Calculated properties

compound	space group	method	result
Ag2 Cd4 Na1	No. 139	DFT (r2SCAN)	nearest-neighbour Ag–Ag distance 2.82 Å; nearest-neighbour Cd–Cd distance 2.89 Å; dNN(Na–Cd) 3.09 Å
Mg30 Mn1 Nb1 O32	No. 123	r2SCAN+U	hull distance 56 meV/atom; calculated density 3.80 g/cc
Cl2 K1 Pu1 Te1	No. 63	r2SCAN+rVV10	mean atomic volume 32.5 Å^3/atom
K2 Rb1 Se4 V1	No. 121	r2SCAN+rVV10 shifted to the HSE06 gap	calculated E_onset − Eg 0.03 eV; E_onset (direct absorption, α = 10/μm) 2.35 eV; optical absorption coefficient for vertical transitions at a wavelength of 589 nm 4.6 per μm; ideal PCE at 0.5 μm absorber thickness (direct transitions only) 22.5 %
Na1 O4 Os1	No. 88	DFT (r2SCAN)	magnetic moment 0.00 μ_B/atom
P1 Pt8 Y2	No. 38	DFT (r2SCAN)	Drude plasma energy ħΩ_p 3.65 eV; √⟨v_F²⟩ 4.92 ×10⁵ m/s; ρλ 19.3 ×10⁻¹⁶ Ω m²; minimum plasma frequency 3.26 eV; maximum plasma energy ħω_p 4.12 eV; figure of merit ρλ along the optimal transport axis 14.6 ×10⁻¹⁶ Ω m²
Cu3 Ga1 Ni1	No. 63	DFT (r2SCAN)	Ni 3d electron count per atom (filled states) 9.0; Ni 3d-band center vs. EF (occupied states) -1.61 eV; Cu 3d electron count per atom (filled states) 9.7; Cu 3d-band center vs. EF (occupied states) -3.28 eV; Ga 4s electron count per atom (filled states) 1.3; Ga 4s-band center vs. EF (occupied states) -7.26 eV
C3 La2 Mn2	No. 12	DFT (r2SCAN)	mean La Bader volume 20.4 Å^3; mean Mn Bader volume 10.1 Å^3; mean C Bader volume 13.8 Å^3
TaNbS	P4/nmm	DFT (r2SCAN)	real permittivity ε′ at 633 nm -3.1; ε2 at 633 nm 17
NaLiPuCl6	P-31c	r2SCAN+rVV10	G 10.8 GPa; modulus of elasticity in tension 27.8 GPa; Poisson's ratio 0.29; calculated density 3.58 g/cc; bulk modulus of elasticity 22.1 GPa; universal elastic anisotropy (AU) 0.31
La4AuGaN	Cmcm	DFT (r2SCAN)	mean La Bader volume 25.2 Å^3; mean Au Bader volume 40.3 Å^3; mean Ga Bader volume 38.8 Å^3; mean N Bader volume 15.1 Å^3
Al9 Ir3 Y2	No. 15	DFT (r2SCAN)	Drude plasma energy ħΩ_p 3.37 eV; √⟨v_F²⟩ 4.91 ×10⁵ m/s; ρλ 22.6 ×10⁻¹⁶ Ω m²; minimum plasma frequency 2.26 eV; maximum plasma energy ħω_p 3.91 eV; figure of merit ρλ along the optimal transport axis 17.5 ×10⁻¹⁶ Ω m²
Ni1 Rh1 Zr2	No. 38	DFT (r2SCAN)	Zr-4d N(EF) per eV per Zr atom 0.95; Ni-3d N(EF) per eV per Ni atom 0.31; Rh-4d N(EF) per eV per Rh atom 0.22
La1 Mg1 Rh1 Sn2	No. 129	DFT (r2SCAN)	reflectance (λ = 450 nm) 45 %; reflectance (λ = 550 nm) 51 %; reflectance (λ = 633 nm) 54 %; reflectance (λ = 650 nm) 54 %
In2 Ir2 Pd1 Sn1 Y3	No. 38	DFT (r2SCAN)	bare intraband plasma frequency ħω_p 3.79 eV; smallest eigenvalue of the unscreened plasma frequency tensor 3.04 eV; energy of the lowest plasmon mode 14.26 eV; total solar absorptance of an opaque surface 44 %; light transmittance τv of a 10 nm layer 27 %; width of the energy range where the principal components of Re ε differ in sign 0.00 eV
Cu2 Li1 P2 Yb1	No. 164	DFT (r2SCAN)	magnitude of the spin contribution to the ytterbium magnetic moment in the presence of SOC 0.23 Bohr magnetons